formula; method; remark; result
bare amorphous HfO2; r2SCAN on r2SCAN+rVV10 geometries; one small patch, and a learned potential made the glass; ε∞,zz at the centre of a thin slab (z along the slab normal) 4.4
amorphous In-Zn oxide (In:Zn = 1:3); DD-PBE0; a learned potential made the glass; high-frequency dielectric constant 3.97